Calculated properties

[PBEsol] (101) surface of α-cristobalite SiO2 with 4.9 Q³ silanols/nm², band of the Si-O stretch of OH bonded to Si (one mode per cell) at the reacting site after the step O-Hf(C5H5)(NMe2)(OH)* + H2O → O-Hf(C5H5)(OH)2* + HNMe2 (earlier: HfCp(NMe2)3 binds at O-H and loses NMe2 as HNMe2, then H2O replaces the grafted group's NMe2 with OH, releasing HNMe2), 1.6 nm² supercell (remark: not checked against measurements; the product may have lower forms; rough, from few k-points): absolute IR intensity A per cell (E ∥ surface, both directions summed) = 140 km/mol